PET-OMat-S (machine-learned potential) predicts that Ti₂RhNiAg₂Al₂ (F222, No. 22) has a formation enthalpy of -0.31 eV/atom.